Computed values

tetragonal LaTe₂S [I4₁/amd] by r2SCAN+rVV10, from the Fermi surface → mean plasma frequency 6.49 eV
trigonal BaSr₄Ca [P3̄m1] by r2SCAN, from the Fermi surface → mean plasma frequency 2.10 eV
orthorhombic Ag₂AuGe [Pmm2] by r2SCAN, from the Fermi surface → mean plasma frequency 6.87 eV
HfAl2Si [I4/mmm] by r2SCAN, from the Fermi surface → mean plasma frequency 5.29 eV
tetragonal Y₅Cu₂Bi [I4/mcm] by r2SCAN, from the Fermi surface → mean plasma frequency 2.10 eV
orthorhombic LiTb₂Ir₂ [Immm] by r2SCAN+rVV10, from the Fermi surface → mean plasma frequency 4.24 eV
trigonal Au₂Zn₃ [P3̄m1] by r2SCAN+rVV10, from the Fermi surface → mean plasma frequency 7.72 eV
hexagonal TaBeB [P6̄m2] by r2SCAN, from the Fermi surface → mean plasma frequency 1.71 eV
cubic Nd₇ThB₄₈ [Pm3̄m] by r2SCAN, from the Fermi surface → mean plasma frequency 5.26 eV
LiCa4Tl3 [R-3m] by r2SCAN, from the Fermi surface → mean plasma frequency 3.28 eV
Cu4Ga5Al [P-3m1] by r2SCAN, from the Fermi surface → mean plasma frequency 7.21 eV
rhombohedral ordered ZnGa₀.₅Al₀.₅ [R3m] by r2SCAN+rVV10, from the Fermi surface → mean plasma frequency 9.95 eV
monoclinic Ir₄Si₃As [Pm] by r2SCAN, from the Fermi surface → mean plasma frequency 3.82 eV
Ir2Al3 [I4/mmm] by r2SCAN, from the Fermi surface → mean plasma frequency 3.23 eV
ScZrTe3 [Imm2] by r2SCAN, from the Fermi surface → mean plasma frequency 3.11 eV
rhombohedral ordered Mg₀.₂₅Zn₀.₇₅Au [R3̄m] by r2SCAN, from the Fermi surface → mean plasma frequency 8.48 eV
orthorhombic AcTe₂S [Cmcm] by r2SCAN+rVV10, from the Fermi surface → mean plasma frequency 6.38 eV
tetragonal MgNiPdSb [P4/nmm] by r2SCAN, from the Fermi surface → mean plasma frequency 5.11 eV
B1 PtC by r2SCAN, from the Fermi surface → mean plasma frequency 8.41 eV
Cs3In5Cl12 [Im-3m] by r2SCAN+rVV10, from the Fermi surface → mean plasma frequency 2.99 eV
cubic CuAuBe₂ [Fm3̄m] by r2SCAN, from the Fermi surface → mean plasma frequency 9.38 eV
tetragonal TiNbC₂ [I4₁/amd] by r2SCAN, from the Fermi surface → mean plasma frequency 5.50 eV
monoclinic ZrTe₃ [P2₁/m] by r2SCAN+rVV10, from the Fermi surface → mean plasma frequency 3.33 eV
MgRu [P4/mmm] by r2SCAN, from the Fermi surface → mean plasma frequency 5.93 eV
orthorhombic Ca₃WN₃ [Cmcm] by r2SCAN, from the Fermi surface → mean plasma frequency 1.76 eV
monoclinic Dy₆MgSc₂HfSe₁₁S₃ [P2/m] by r2SCAN+rVV10, from the Fermi surface → mean plasma frequency 1.69 eV
monoclinic Ti₄C₃ [C2/m] by r2SCAN, from the Fermi surface → mean plasma frequency 3.52 eV
rhombohedral Cu₂BN [R3m] by r2SCAN, from the Fermi surface → mean plasma frequency 5.48 eV
orthorhombic Sb₂O₃F₃ [Amm2] by r2SCAN+rVV10, from the Fermi surface → mean plasma frequency 2.91 eV
cubic Ba₂BiCdO₆ [Fm3̄m] by r2SCAN+rVV10, from the Fermi surface → mean plasma frequency 2.85 eV
hexagonal NaTiS₂ [P6₃/mmc] by r2SCAN, from the Fermi surface → mean plasma frequency 1.69 eV
Ho14Ni3Ga3 [P42/nmc] by r2SCAN, from the Fermi surface → mean plasma frequency 1.24 eV